butter of arsenic (P212121, orthorhombic), (001) surface plane
functional: r²SCAN+rVV10
surface energy γ: 0.10 J/m^2